First-principles data

We ran DFT-LDA on Bi5SbTe6 in P3m1, no. 156 and found that its formation energy is -0.2 eV/atom.
We ran PET-OMat-S (machine-learned potential) on ordered Sn0.125Ge0.875 in Pmm2, no. 25 and found that its formation energy is 0.0 eV/atom.
We ran DFT (PBEsol) on tetragonal BaTiO3 and found that its formation energy is -3.2 eV/atom. Experiment gives it a formation enthalpy of -1659.8 kJ/mol, or -3.4405 eV/atom (298 K).
We ran r²SCAN+rVV10 on Sb10Se3 in R-3m (remark: doubtful: it includes the strain energy of another functional's geometry) and found that its formation energy is -0.1 eV/atom.
We ran DFT-LDA on VHfSSe3 in P3m1, no. 156 (spins ferromagnetic) (remark: doubtful: it includes the strain energy of another functional's geometry) and found that its formation energy is -1.1 eV/atom.
We ran PET-OMAD-S (machine-learned potential) on Mg4SSeTe2 in Aem2, no. 39 and found that its formation energy is -1.1 eV/atom.
We ran SevenNet-0 (machine-learned potential) on FeCoB2 in Amm2, no. 38 and found that its formation energy is -0.4 eV/atom.
When Cu3Bi2PS6 in P-3m1 is calculated with MACE-MPA-0 (machine-learned potential), the formation energy is -0.1 eV/atom.
We ran revTPSS on siderite (FeCO3) (remark: doubtful: it includes the strain energy of another functional's geometry) and found that its formation energy is -1.1 eV/atom. As measured, FeCO3 (R-3c) has a formation enthalpy of -178.7 kcal/mol, or -1.55 eV/atom (siderite, 298 K).
We ran DFT-LDA on ZrSSe in P3m1, no. 156 and found that its formation energy is -1.6 eV/atom.
When TaNbS2Se2 in P3m1, no. 156 is calculated with MACE-MPA-0 (machine-learned potential) (remark: doubtful: it includes the strain energy of another functional's geometry), the formation energy is -0.9 eV/atom.
We ran DFT (r2SCAN) on Sn2GeC2 in Imm2, no. 44 and found that its formation energy is 0.7 eV/atom.